DFT results

Calculations on CoPdAs (F-43m, no. 216) (on the lattice of RuPdAs) with DFT (r2SCAN) (remark: doubtful: the cells may be in different spin or electronic states, so their differences needn't come from the stated change) yield a lowest zone-center optical phonon frequency (negative if imaginary) of 162.7 cm^-1.
With DFT-PBEsol, we obtain for Sc3CuAl3Ge2 (P-62m, no. 189) a single-crystal elastic constant C44 of 84.45 GPa, a ν_H of 0.230, a longitudinal wave velocity of the polycrystalline aggregate of 6.379 km s⁻¹, a polycrystalline shear wave velocity of 3.779 km s⁻¹ and a θ_D from the mean sound velocity of 485.8 K.
Calculations on LaLuCo2Si2 (Imma, no. 74) (+2.4% uniaxial strain along [100]) with DFT (r2SCAN) yield a density of states within about 0.4 eV of the Fermi energy of 0.561 states/eV per atom, an energy relative to the unstrained structure of 6.585 meV atom⁻¹ and a uniaxial tensile stress (negative in compression) of 4.168 GPa.
With DFT-PBEsol, we obtain for Ba2SrS3 (P-3m1) an ε_s of 13.6.
Calculations on BiFeO3 (R-3c, no. 167) with PBEsol+DMFT yield a maximum PM-phase persistent d-shell moment of 4.668 Bohr magnetons and a highest instantaneous on-site magnetic moment of the d electrons of 4.698 Bohr magnetons.
Experiment gives LiNbO3 (R3c) an electronic permittivity of 4.5 (single crystal, at 1060 nm, square of refractive index at 1.06 um), a refractive index of 2.25 (visible) and a size of the birefringence of 0.09 (single crystal, at 589 nm). Calculations on ferroelectric LiNbO3 (R3c, no. 161) with BLYP yield an average electronic part of the relative permittivity of 5.301, a n_avg (long-wavelength limit, mean over directions) of 2.302 and a Δn (n_e − n_o) of -0.064.
With DFT-PBEsol, we obtain for K3RbBr4 (Cmmm) a polycrystalline shear wave velocity of 1.616 km s⁻¹ and a θ_D from the mean sound velocity of 161.8 K.
Calculations on CaLaN4 (C2, no. 5) with DFT (r2SCAN) yield a crystal density of 4.666 g/cm^3, a mean NN distance of 1.621 Å, a cell length a of 6.519 Å, a unit cell dimension b of 4.056 Å, a c-axis lattice parameter of 6.503 Å and a cell angle beta (conventional cell) of 103.4 °.
With hybrid DFT (HSE06), we obtain for Sc3Te2Se (P-3m1, no. 164) (remark: without LO-TO splitting) a maximum zone-center phonon frequency (no LO-TO splitting) of 248 cm^-1.
With DFT (r2SCAN), we obtain for ZnInCd3 (Cm, no. 8) (on the lattice of ZnInGa3) (remark: without LO-TO splitting) a maximum zone-center phonon frequency (no LO-TO splitting) of 284 cm^-1.
Calculations on NbMo5PtCu (Pmm2, no. 25) with optB88-vdW yield a density of states within about 0.2 eV of the Fermi energy of 1.080 states/eV per atom.
Calculations on trigonal Ti2C (R-3m, no. 166) with LAK yield a density of states within about 0.2 eV of the Fermi energy of 0.689 states/eV per atom, an average Fermi velocity of 2.963 10⁵ m/s and a relative energy E_rel (reference: Fd-3m structure) of 16.79 meV atom⁻¹.
Calculations on AgPdCuSn (I-4m2, no. 119) with MACE-MPA-0 (machine-learned potential) yield a bulk modulus B of 100 GPa.
With MACE-MPA-0 (machine-learned potential), we obtain for TiIrCuAl (F-43m) a heat of formation of -0.65 eV per atom.
Calculations on LiNbO3-type ZnTiO3 (+3% biaxial strain in the (0001) plane, other dimensions held) with rigid-ion Morse (force field) yield an energy relative to the unstrained structure of 25.45 meV atom⁻¹ and an average of the two in-plane principal stresses (tension taken as positive) of 12.49 GPa.
With MACE-MPA-0 (machine-learned potential), we obtain for ordered Al0.75In0.25P0.25As0.25Sb0.5 (Cm, no. 8) a longitudinal wave velocity of the polycrystalline aggregate of 4.624 km s⁻¹, a polycrystalline shear wave velocity of 2.420 km s⁻¹ and a θ_D from the mean sound velocity of 268.9 K.
With hybrid DFT (HSE06), we obtain for MgTaIr2 (Pmmm, no. 47) a bulk modulus B of 199 GPa.
With MS0, we obtain for In3NAs2 (I-4m2, no. 119) a heat of formation of 0.02 eV per atom.
Calculations on TiPdPb (F-43m, no. 216) with DFT (LDA) yield a CBM effective mass of 0.85 m_e.
Calculations on TaNb2W3 (P2/m) with r2SCAN+SOC yield a theoretical band gap of 0.00 eV.
Calculations on ordered LuAl0.5Ga0.5N2 (C2/m, no. 12) (on the lattice of Sc2AlGaN4) with DFT-PBEsol (remark: without LO-TO splitting) yield a maximum zone-center phonon frequency (no LO-TO splitting) of 705 cm^-1.
With WC, we obtain for Pd5Pb (C2/m, no. 12) a theoretical band gap of 0.00 eV.
With PET-OMat-S (machine-learned potential), we obtain for AgCuZnAl (P4mm, no. 99) (remark: doubtful: it relaxed to a cell whose proportions differ from the given one's by over 8%) a single-crystal elastic constant C44 of 45.56 GPa, a ν_H of 0.378, a longitudinal wave velocity of the polycrystalline aggregate of 4.206 km s⁻¹, a polycrystalline shear wave velocity of 1.865 km s⁻¹ and a θ_D from the mean sound velocity of 255.5 K.
Calculations on NH4I (Imm2, no. 44) with DFT (r2SCAN) yield a volume per atom of 16.1 Å^3/atom.